Computed values

crystal  symmetry  system  theory  remark  result
LaGaWO$_6$  P312  wavelength: 1064  crystal optics for second-harmonic generation (r2SCAN's bands, shifted to HSE06's gap)  -  refractive-index anisotropy at 1064 nm 0.103; short-wavelength phase-matching limit of the SHG output 394 nm
CaGaSiN3  Cc  wavelength: 1064  crystal optics for second-harmonic generation (PBE's bands, shifted to HSE06's gap)  -  refractive-index anisotropy at 1064 nm 0.034; short-wavelength phase-matching limit of the SHG output 668 nm
LiCaRhH$_6$  F$\bar{4}$3m  -  crystal optics for second-harmonic generation (r2SCAN's bands, shifted to HSE06's gap)  -  refractive-index anisotropy at 1064 nm 0.000
KLi2PS4  I-42m  wavelength: 1064  crystal optics for second-harmonic generation (r2SCAN's bands, shifted to HSE06's gap)  -  refractive-index anisotropy at 1064 nm 0.004
Y3BiO4Cl4  Pmm2  wavelength: 1064  crystal optics for second-harmonic generation (r2SCAN+rVV10's bands, shifted to HSE06's gap)  -  refractive-index anisotropy at 1064 nm 0.086; short-wavelength phase-matching limit of the SHG output 375 nm
N-phase sodium niobate  -  wavelength: 1064  crystal optics for second-harmonic generation (r2SCAN's bands, shifted to HSE06's gap)  -  refractive-index anisotropy at 1064 nm 0.070; short-wavelength phase-matching limit of the SHG output 510 nm
CsSnH3  Cm  wavelength: 1064  crystal optics for second-harmonic generation (r2SCAN+rVV10's bands, shifted to HSE06's gap)  -  refractive-index anisotropy at 1064 nm 0.016
LaBiTa$_2$O$_8$  C2  wavelength: 1064  crystal optics for second-harmonic generation (r2SCAN+rVV10's bands, shifted to HSE06's gap)  -  refractive-index anisotropy at 1064 nm 0.120; short-wavelength phase-matching limit of the SHG output 364 nm
KGaS2  I-42d  wavelength: 1064  crystal optics for second-harmonic generation (PBE's bands, shifted to HSE06's gap)  -  refractive-index anisotropy at 1064 nm 0.052; short-wavelength phase-matching limit of the SHG output 656 nm
Ca$_2$Mg$_2$GeSi  P4mm  -  an independent-particle absorption spectrum (r2SCAN, shifted to G0W0's gap)  on G0W0's gap  refractive-index anisotropy at 1064 nm 0.101; refractive index at 1064 nm 3.91
CsSn(CO$_3$)F  P$\bar{6}$m2  wavelength: 1064  crystal optics for second-harmonic generation (PBE's bands, shifted to HSE06's gap)  -  refractive-index anisotropy at 1064 nm 0.138; short-wavelength phase-matching limit of the SHG output 402 nm
Pb$_2$(BO$_3$)F  P321  wavelength: 1064  crystal optics for second-harmonic generation (r2SCAN+rVV10's bands, shifted to HSE06's gap)  -  refractive-index anisotropy at 1064 nm 0.018
Sr$_2$(BH$_4$)I$_3$  Pm  wavelength: 1064  crystal optics for second-harmonic generation (r2SCAN's bands, shifted to HSE06's gap)  -  refractive-index anisotropy at 1064 nm 0.042; short-wavelength phase-matching limit of the SHG output 498 nm
LaOF  F-43m  wavelength: 1064  crystal optics for second-harmonic generation (r2SCAN's bands, shifted to HSE06's gap)  -  refractive-index anisotropy at 1064 nm 0.000